{"formula": "MoTe2", "case": "sheet, two layers, turned 180°, Te over a hollow", "xc": "rev-vdW-DF2", "cell length a [Å]": 3.535, "mean NN distance [Å]": 2.730, "vertical distance between the top and bottom atoms [Å]": 10.84, "center-to-center interlayer distance [Å]": 7.215}